| Compound | Case | Theory | Remark | Result |
|---|---|---|---|---|
| migration of H along a Σ3 [1-10](111) symmetric tilt grain boundary in fcc-Al | - | r2SCAN meta-GGA | this method missed its lab check | Em(H_i) along [1-10] 0.23 eV; Em(H_i) along [11-2] 0.23 eV |
| H diffusion along the coincidence interface of Cu(111) with Al-terminated α-Al2O3(0001) | 13:4 supercell match, relative rotation 13.9°, with the strain (-4.2% and -4.2%) applied to Al2O3 | DFT (PBEsol) | the same calculation in r2SCAN missed its lab check; an idealized interface; the cell's two interfaces act on each other across the thin layer | Em(H_i) along [-101] 0.20 eV; Em(H_i) along [1-21] 0.20 eV |
| diffusion of H along the Σ3 (112) symmetric tilt grain boundary with a [1-10] tilt axis in bcc Nb | - | DFT (PBEsol) | the same calculation in r2SCAN missed its lab check | Em(H_i) along [1-10] 0.18 eV; Em(H_i) along [11-1] 0.21 eV |